Computed values

[HSE06] Hg2 Mg2 Te7 Zn3 in No. 160: crystallographic density Dx = 5.677 g cm⁻³, average distance from each atom to its closest neighbor = 2.721 angstrom, a = 4.498 angstrom, ⟨d⟩ from the Mg site to its 4 NNs = 2.778 angstrom
[r2SCAN] In3 Mg3 Pd1 Rh2 in No. 189: crystallographic density Dx = 7.620 g cm⁻³, average distance from each atom to its closest neighbor = 2.744 angstrom, a = 7.607 angstrom, unit-cell parameter c = 3.173 angstrom, ⟨d⟩ from the Pd site to its 11 NNs = 2.822 angstrom